DFT results

1. TiV2MoO6 [R3]: r²SCAN (remark: doubtful) lattice parameter a 5.033 Å, c 14.33 Å
2. Ga2Al3N3P2 [R3m], Mg substituting for Al (next to 1 N), 1 in 12: r²SCAN lattice parameter a 3.378 Å, c 43.06 Å, mean shortest interatomic distance from the doping site 1.989 Å, volumetric strain based on volume per atom -0.198 %
3. RuCoNiAl$_{3}$ [P3m1], lead incorporated on the aluminum sublattice (next to 6 Al, 3 Co, 2 Ni and 3 Ru), on 1 of 18 sublattice sites: r²SCAN lattice parameter a 4.123 Å, c 5.059 Å, ⟨d⟩ from the doped site to its 14 NNs 2.762 Å, volumetric strain based on volume per atom 2.603 %
4. WMo$_{3}$P$_{6}$As$_{2}$ [Cm], selenium incorporated on the phosphorus sublattice (site 2 of 6), on 1 of 18 sublattice sites: r²SCAN lattice parameter a 11.37 Å, lattice parameter b 3.195 Å, c 10.19 Å, ⟨d⟩ from the doped site to its 5 NNs 2.507 Å, volumetric strain based on volume per atom 0.795 %
5. L12 Mn3Pt [Pm-3m], Sn substituting for Pt, 25% Sn: r²SCAN lattice parameter a 3.968 Å, ⟨d⟩ from the doped site to its 12 NNs 2.870 Å, volumetric strain based on volume per atom 2.615 %
6. Cd$_{4}$ZnS$_{5}$ [I$\bar{4}$], arsenic incorporated on the sulfur sublattice (next to 4 Cd), on 1 of 15 sublattice sites: r²SCAN lattice parameter a 9.217 Å, c 5.729 Å, ⟨d⟩ from the doped site to its 4 NNs 2.612 Å, volumetric strain based on volume per atom 0.839 %
7. Mg$_{14}$InBi [P$\bar{6}$m2], lithium incorporated on the magnesium sublattice (next to 1 Bi, 1 In and 10 Mg), on 1 of 42 sublattice sites: r²SCAN lattice parameter a 6.412 Å, c 10.26 Å, ⟨d⟩ from the doped site to its 12 NNs 3.163 Å, volumetric strain based on volume per atom -0.430 %
8. Mg$_{2}$Ir$_{5}$AlB$_{2}$ [P4/mbm]: r²SCAN lattice parameter a 9.385 Å, c 2.921 Å
9. CuCr$_{2}$O$_{4}$ [I4$_{1}$/amd], nickel incorporated on the copper sublattice, on 1 of 4 sublattice sites: r²SCAN (remark: doubtful: the cells may differ in a second way, such as a distortion that only some of them made, so their differences needn't come from the stated change) lattice parameter a 5.986 Å, c 7.952 Å
10. Pt$_{5}$S$_{5}$Se$_{4}$Te [P3m1]: r2SCAN+D3(BJ) lattice parameter a 3.669 Å, c 25.80 Å
11. Mn$_{5}$Fe$_{2}$Ni$_{3}$ [P4/mmm]: GGA-PBEsol lattice parameter a 2.849 Å, c 13.95 Å, volumetric mass density 8.247 g/cm^3, average nearest-neighbor distance 2.442 Å, shortest nearest-neighbor distance 2.425 Å
12. Ta2O5 [Cmmm], H substituting for O (site 3 of 3), 5% H: r²SCAN lattice parameter a 3.859 Å, lattice parameter b 13.03 Å, c 3.847 Å, ⟨d⟩ from the doped site to its 2 NNs 2.008 Å, volumetric strain based on volume per atom 0.215 %
13. NaRhSe$_{2}$ [R3m], chlorine incorporated on the selenium sublattice (site 1 of 2), 12.5% Cl substitution: r²SCAN lattice parameter a 3.762 Å, volumetric strain based on volume per atom -0.509 %
14. TaWSi$_{4}$ [C2/m], antimony incorporated on the silicon sublattice (next to 5 Si, 4 Ta and 1 W), on 1 of 24 sublattice sites: r²SCAN lattice parameter a 12.64 Å, lattice parameter b 3.265 Å, c 8.638 Å, ⟨d⟩ from the doped site to its 10 NNs 2.735 Å, volumetric strain based on volume per atom 1.810 %
15. Mg$_{3}$WN$_{3}$ [Cmcm], oxygen incorporated on the nitrogen sublattice (site 1 of 2), 8.33% O substitution: r²SCAN lattice parameter a 8.389 Å, lattice parameter b 8.655 Å, c 4.398 Å, ⟨d⟩ from the doped site to its 6 NNs 2.172 Å, volumetric strain based on volume per atom -0.606 %
16. TaV$_{2}$MoO$_{6}$ [P1]: r²SCAN (remark: doubtful) lattice parameter a 5.097 Å, lattice parameter b 5.100 Å, c 5.704 Å
17. Ni$_{5}$Sb$_{2}$ [P$\bar{1}$]: r²SCAN lattice parameter a 5.402 Å, lattice parameter b 6.077 Å, c 6.961 Å
18. tetragonal Pt$_{3}$Al [P4/mbm], manganese incorporated on the aluminum sublattice, on 1 of 8 sublattice sites: r²SCAN lattice parameter a 5.475 Å, c 7.895 Å, ⟨d⟩ from the doped site to its 10 NNs 2.713 Å, volumetric strain based on volume per atom 0.285 %
19. SrHOBr [C2/m]: HSE lattice parameter a 11.21 Å, lattice parameter b 4.300 Å, c 7.368 Å, volumetric mass density 3.619 g/cm^3, average nearest-neighbor distance 1.834 Å, lattice angle β of the conventional cell 107.6 deg
20. La$_{2}$Pt$_{3}$AgSn$_{4}$ [P$\bar{4}$m2]: r²SCAN lattice parameter a 4.619 Å, c 10.81 Å
21. Cu$_{2}$MoSe$_{4}$, freestanding sheet: r²SCAN lattice parameter a 5.544 Å, vertical distance between the top and bottom atoms 2.799 Å
22. ZrTiFe$_{2}$ [P4/mmm]: r²SCAN lattice parameter a 3.048 Å, c 6.119 Å
23. MgTiIrPt [I-4m2], Co substituting for Pt, 1 in 8: r²SCAN lattice parameter a 4.176 Å, c 6.820 Å, ⟨d⟩ from the doped site to its 12 NNs 2.744 Å, volumetric strain based on volume per atom -0.935 %
24. Ta$_{5}$Mo [P4/mmm]: r²SCAN lattice parameter a 3.263 Å, c 9.905 Å, volumetric mass density 15.76 g/cm^3, average nearest-neighbor distance 2.814 Å, shortest nearest-neighbor distance 2.787 Å